Computed values

DFT (PBEsol) run on zinc tantalate (ZnTa₂O₆) in C2, (001) surface plane, t_film = 17.5 Å finished: ionization potential (IP) = 6.06 eV
DFT (PBE) run on BaNCSCl in P21/m, (010) surface, 6.9 Å film finished: ionization potential (IP) = 5.39 eV
HSE06 hybrid DFT run on m-hafnium oxide(001) surface, t_film = 7.9 Å (remark: doubtful: a label or description may not fit the structure that was computed) finished: ionization potential (IP) = 8.29 eV
SCAN run on rock-salt thallium iodide(001) surface, t_film = 7.1 Å finished: ionization potential (IP) = 5.68 eV [measured: TlI (Cmcm): ionisation energy = 5.6 eV (p-type)]
vdW-DF-C09 run on silicon (Si) in C2/m, (001) surface plane, hydrogen-terminated film, 11.0 Å thick finished: ionization potential (IP) = 5.02 eV
HSE06@PBE run on T2-Al₂MgC₂(101̄1) surface, t_film = 10.5 Å finished: ionization potential (IP) = 4.06 eV
RPBE run on gallium arsenide (GaAs), (110) surface plane, t_film = 14.1 Å finished: ionization potential (IP) = 4.81 eV [measured: ionisation energy = 5.4 eV (single crystal, (110) face, cleaved surface, photoelectric yield spectra)]
DFT-LDA run on GaAlAsBi(112̄0) surface in R3m, t_film = 12.6 Å finished: ionization potential (IP) = 4.61 eV
DFT (PBEsol) run on MnNiCl4, In substituting for Mn in a sheet, 25% In finished: ionization potential (IP) = 5.26 eV
DFT (PBEsol) run on AlGaScN₃(112̄0) surface in P3m1, t_film = 6.4 Å finished: ionization potential (IP) = 4.69 eV
PBE0@PBE run on YNbO4 in P2/c, (001) surface, 5.3 Å film finished: ionization potential (IP) = 8.87 eV
DFT-LDA run on LiI in Fm-3m, (110) surface, 10.5 Å film finished: ionization potential (IP) = 5.86 eV [measured: LiI (Fm-3m): ionisation energy = 7.3 eV (photoemission threshold)]